HfSnS<sub>4</sub> [P-3m1], +1.6% [11-20] uniaxial strain, lateral dimensions fixed
functional: r²SCAN
remark: doubtful
harmonic mean of the directional hole effective masses: 0.934 m0

Li2Co3NbO8 [P63mc], +2.4% uniaxial strain along [11-20]
functional: GGA-PBE
remark: doubtful
harmonic mean of the directional hole effective masses: 3.972 m0